formula & case & functional & remark & quadrupole coupling C_Q of ¹⁷O [MHz] \\
\hline
low-density a-InGaZnO$_4$ model with ρ = 5.24 g·cm⁻³ & O atom (bonded to 2 In and 2 Zn; 3.32 Å from the defect) at interstitial H (charge +1; as a hydroxyl; nearest metals Zn at 2.5 Å, Zn at 2.5 Å, In at 2.8 Å, In at 2.8 Å and Ga at 2.9 Å) & LAK on r²SCAN geometries & such values missed their lab check; a learned potential made the glass; includes a lasting rearrangement of the glass & 3.60 \\